DFT results

Crystal	Case	Functional	Remark	ΔE_onset at the O K absorption edge (same atom, with defect minus without), mean over 33 sites [eV]	Minimum signed shift among 33 sites of the O K-edge NEXAFS onset from that of the same atom in the defect-free cell [eV]	Displacement of the oxygen K-edge absorption threshold energy from the same atom's defect-free value, maximum over 33 sites [eV]	Variability (1 SD) of the O K-edge absorption threshold shift across 33 sites [eV]	per-atom defect-induced shift of the O K-edge onset, averaged over the 28 O sites coordinated by 3 Ga [eV]
Ga2O3 in the amorphous phase	O atom (of those within 4 Å) whose 1s level changes most at an O vacancy (charge 0)	r2SCAN with half a core hole	such values missed their lab check; a learned potential made the glass; some sites include a lasting rearrangement of the glass	-0.41	-1.25	0.74	0.45	-0.37